r2SCAN+rVV10 gives the band of the Al-O stretch of OH bonded to two Al (mixed with the motion of the slab's own bonds; one mode per cell) at the reacting site before the step O-HfCl3* + H2O → O-HfCl2(OH)* + HCl (earlier: HfCl4 binds at O-H and loses Cl as HCl) on α-Al₂O₃(0001) (hydroxylated, bridging OH: 15.3 nm⁻²) (in-plane cell area of 1.4 nm²) an avg. bond length (stretching bonds) of 1.801 Å and a k∥ (Cartesian, interatomic, along the bond) of 11.8 eV/Å².

rev-vdW-DF2 predicts that the band of the Si-O stretch of OH bonded to Si (mixed with the motion of the slab's own bonds; 2 modes per cell) at the reacting site after the step Hf-O-H* + SiCl4 → Hf-O-SiCl3* + HCl (earlier: HfCl4 binds at O-H and loses Cl as HCl, then H2O replaces the grafted group's Cl with OH, releasing HCl (three times)) on hydroxylated (101) face of α-cristobalite SiO₂ with 4.9 OH nm⁻² present as single silanols (in-plane cell area of 1.6 nm²) (remark: the product may have lower forms) has an avg. bond length (stretching bonds) of 1.630 Å.